Computed values

Compound  System  Method  Remark  Result
amorphous Ga2O3  Ga atom (bonded to 4 O; 3.55 Å from the defect) at an O vacancy holding two H (charge +2; as one H on metal and a hydroxyl; the missing O was bonded to 3 Ga; nearest metals Ga at 1.7 Å, Ga at 2.1 Å, Ga at 2.9 Å, Ga at 3.3 Å and Ga at 3.4 Å)  HSE06 on r2SCAN geometries  such values missed their lab check; a learned potential made the glass  quadrupole coupling C_Q of ⁷¹Ga -14.8 MHz
gallium zinc oxide (amorphous, 5 Ga per 1 Zn)  Ga atom (bonded to 5 O at 1.85 to 2.25 Å), no defects, quench #5  HSE06 on r2SCAN geometries  such values missed their lab check; a learned potential made the glass; the sign means little, as η is near 1  quadrupole coupling C_Q of ⁷¹Ga 20.6 MHz
indium gallium oxide (amorphous, 1 In per 2 Ga)  Ga atom (bonded to 5 O; 3.96 Å from the defect) at an O vacancy holding two H (charge 0; as two H on metals; the missing O was bonded to 3 Ga; nearest metals Ga at 1.9 Å, Ga at 2.3 Å, Ga at 2.7 Å, Ga at 3.0 Å and Ga at 3.3 Å)  r²SCAN  such values missed their lab check; a learned potential made the glass; includes a lasting rearrangement of the glass  quadrupole coupling C_Q of ⁷¹Ga -25.5 MHz; field-gradient asymmetry η 0.40
indium gallium oxide (amorphous, 1 In per 5 Ga)  Ga atom (with a share of the trapped electrons; neighbours O at 1.94, 1.98, 2.04 and 2.10 Å; nearest metal Ga at 2.55 Å; 1.72 Å from the defect) at an O vacancy (charge 0; the missing O was bonded to 3 Ga; nearest metals Ga at 1.4 Å, Ga at 1.7 Å, Ga at 2.8 Å, Ga at 3.1 Å and Ga at 3.3 Å)  HSE06 on r2SCAN geometries  such values missed their lab check; a learned potential made the glass; includes a lasting rearrangement of the glass  quadrupole coupling C_Q of ⁷¹Ga 33.8 MHz; field-gradient asymmetry η 0.00
gallium zinc oxide (amorphous, 2 Ga per 1 Zn)  Ga atom (with a share of the trapped electrons; neighbours O at 1.86, 1.94 and 1.95 Å; nearest metal Ga at 2.53 Å; 1.42 Å from the defect) at an O vacancy with one H 2.6 Å away (charge -1; as H on metal; the missing O was bonded to 3 Ga; the metals nearest to the vacant site are Ga at 1.4 Å, Ga at 1.6 Å, Ga at 2.2 Å, Ga at 3.4 Å and Zn at 3.4 Å)  r²SCAN  such values missed their lab check; a learned potential made the glass; metals trap two of the electrons  quadrupole coupling C_Q of ⁷¹Ga -23.9 MHz; field-gradient asymmetry η 0.60
amorphous In-Ga-Zn-O (In:Ga:Zn = 1:4:1)  Ga atom (bonded to 5 O; 3.39 Å from the defect) at an O vacancy holding one H (charge +1; as H on metal; the missing O was bonded to 1 In and 2 Ga; nearest metals Ga at 2.1 Å, In at 2.5 Å, Ga at 2.6 Å, Ga at 3.2 Å and Ga at 3.4 Å)  r²SCAN  such values missed their lab check; a learned potential made the glass  quadrupole coupling C_Q of ⁷¹Ga 3.0 MHz; field-gradient asymmetry η 0.26